According to r²SCAN+rVV10, C6H14N4O8S2 (space group #9) has a nearest neighbours (H–N) of 1.01 Å, a nearest neighbours (H–O) of 1.06 Å, a nearest neighbours (C–H) of 1.08 Å, a nearest neighbours (C–N) of 1.37 Å and a nearest neighbours (O–S) of 1.45 Å.

According to r2SCAN meta-GGA, MgTi2Rh3 (space group #123) has a nearest neighbours (Ti–Rh) of 2.59 Å and a nearest neighbours (Mg–Rh) of 2.76 Å.

At the r2SCAN meta-GGA level, Na2CuF6 (space group #14) shows a nearest neighbours (Cu–F) of 1.76 Å and a nearest neighbours (Na–F) of 2.30 Å.

At the r2SCAN meta-GGA level, Y3Ag3TiS8 (space group R-3m) shows a nearest neighbours (Ti–S) of 2.49 Å, a nearest neighbours (Y–S) of 2.72 Å and a nearest neighbours (Ag–S) of 2.78 Å.